First-principles data

monoclinic Cd₂In₂Te₅ (cadmium indium telluride) [#5]; r²SCAN+rVV10; computed band gap Eg: 1.10 eV
orthorhombic CsAgHfTeSe₂ [#63]; r²SCAN+rVV10 (remark: with most of the surface rearranged); Wulff area ratio A_{hkl}/A_total for the dominant form: 28 %; Wulff shape flatness: 1.04; elongation of the Wulff shape: 1.23; equilibrium morphology sphericity: 0.94
Li2Ca2MgSn2Te6 [R-3m], interstitial H; the study of a defect (r²SCAN+rVV10, against HSE06's band edges); formation energy of the defect with the Fermi level at mid-gap, under growth conditions that favour it: 1.40 eV
monoclinic CuGeAsTe [#12]; r2SCAN meta-GGA; volume: 24.6 Å³ per atom
monoclinic Li₅Ba₆Cu₅MgGe₄Si₂S₂₄ [#3]; r2SCAN meta-GGA; E_f: -1.26 eV atom⁻¹
(100)-oriented tetragonal Y₂Zn₄HfO₄S₅ surface [#115]; r2SCAN meta-GGA; E_surf: 1.03 J m-2
orthorhombic RaCdSiTe₄ [#40]; r²SCAN+rVV10; K0: 23 GPa
trigonal Zn₂Ni(BF₄)₂F₆ [#147]; HSE06 hybrid DFT; computed Eg^dir: 3.49 eV
rhombohedral intermetallic Pd₃Cu₂Au₄Sn [#166]; r²SCAN+rVV10; density: 14.31 g/cm^3; E_compound − E_competing phases: 62 meV atom⁻¹; cohesive energy per atom: 4.21 eV atom⁻¹; DOS at the Fermi level: 0.34 per eV per atom
Tl4WO5 [I4]; r²SCAN+U; G-modulus: 20 GPa; E-modulus: 52 GPa
cubic intermetallic Y₄Rh₃Pt₉ [#223]; r2SCAN meta-GGA; volume: 16.9 Å³ per atom
tetragonal intermetallic Nb₆Hg₂Zn [#139]; DFT (PBEsol); net magnetization: 0.00 Bohr magnetons per atom
Pt33Te31 [R3m]; r²SCAN+rVV10; net magnetization: 0.00 Bohr magnetons per atom
monoclinic Ta₄AlSiB₄ [#13]; r2SCAN meta-GGA; computed band gap Eg: 0.00 eV
Na4Pd3Ge4 [P4/mnc]; r²SCAN+rVV10; E_f: -0.12 eV atom⁻¹
cubic intermetallic Sc₁₂Co₆Pb [#204]; r2SCAN meta-GGA; computed band gap Eg: 0.00 eV